Simulation summary

monoclinic Br4Cs2F2Ti (No. 12) by vdW-DF-cx -> direction-averaged hole mass m_h (harmonic mean) 1.162 m₀
orthorhombic InMg2Rh (No. 63), +3.6% shear strain between [001] and [010] by vdW-DF3-opt1 -> density of states within about 0.2 eV of the Fermi energy 0.437 states/eV per atom